Calculated properties

F4̄3m AlAs(110) grown on Pbam PbZrO₃(001) by r²SCAN+rVV10 with HSE06 band edges => VBM of AlAs relative to PbZrO₃ 2.40 eV, CBM of AlAs relative to PbZrO₃ 0.850 eV
Fm3̄m Ag(100)/P4₂/mnm MgSb₂O₆(001) stack, coincidence cell 2 by r²SCAN+rVV10 with HSE06 band edges (remark: this method failed a lab check: a barrier's change between two metals on one substrate) => n-type barrier height 0.916 eV, p-type barrier height 2.36 eV
P3₂21 SiO₂(011̄1) grown on P4₂/mnm TiO₂(100) by r²SCAN+rVV10 with HSE06 band edges => VBM of SiO₂ relative to TiO₂ -1.15 eV, CBM of SiO₂ relative to TiO₂ 3.34 eV
tetragonal YZr₈Al₃ (space group P4/mmm, No. 123), partner: MgO(001) by r²SCAN+rVV10 => work of adhesion Wad on MgO(001) (r2SCAN+rVV10) 2.07 J/m²
Fm3̄m Cu(111)/R3̄c ScBO₃(101̄4) interface by r²SCAN+rVV10 => shortest interfacial contact distance 2.05 Å, interface dipole potential step ΔV 0.809 eV
Fm3̄m KH(100)/P4̄3m Cu₃NbS₄(110) interface, coincidence cell 3 by r²SCAN+rVV10 => shortest interfacial contact distance 1.52 Å
monolayer ZrSe₂ stacked on monolayer W₀.₅Mo₀.₅Te₂ by r²SCAN+rVV10 with HSE06 band edges (remark: unreliable, as it has next to no gap; this method failed a lab check: barrier for holes) => VBM of W0.5Mo0.5Te2 relative to ZrSe2 0.924 eV
monolayer PtSSe stacked on monolayer MoTe₂ by r²SCAN+rVV10 with HSE06 band edges (remark: this method failed a lab check: barrier for holes) => VBM of MoTe₂ relative to PtSSe 0.867 eV
C₄₉-TiSi₂ on ZnS(110) by r2SCAN meta-GGA => interfacial energy 0.738 J/m²
HfN(100)/monolayer phosphorene contact by r²SCAN+rVV10 => unrelaxed interfacial cleavage energy 1.75 J/m², out-of-plane spacing between the 2D layer and the electrode 2.84 Å, work function Φ of the contact 2.28 eV, E_vac(with sheet) − E_vac(without sheet) 1.99 eV
tetragonal ZrIn₂ (space group I4₁/amd, No. 141) by r2SCAN meta-GGA => bulk modulus B0 90 GPa
monolayer PdSe₂ stacked on monolayer PtTe₂ by r²SCAN+rVV10 => interlayer adhesion energy 16.4 meV/Å², d_interlayer 3.35 Å, potential step due to the interface dipole 0.0939 eV
R3̄m BaNiF₆(101̄0)/Ia3̄ In₂O₃(100) interface by r²SCAN+rVV10 => shortest interfacial contact distance 2.15 Å
I4/mmm In(001)/Fm3̄m PrN(100) interface by r²SCAN+rVV10 => shortest interfacial contact distance 2.34 Å, interface dipole potential step ΔV 1.29 eV
tetragonal Hf₄Ga₂N (space group P4/mmm, No. 123), (103)-oriented surface by r2SCAN meta-GGA => E_surf 1.6 J/m²
P4₂/mnm RuO₂(100)/R3c BiAlO₃(112̄0) stack by r²SCAN+rVV10 with HSE06 band edges (remark: this method failed a lab check: a barrier's change between two metals on one substrate) => n-type barrier height 1.53 eV, p-type barrier height 2.15 eV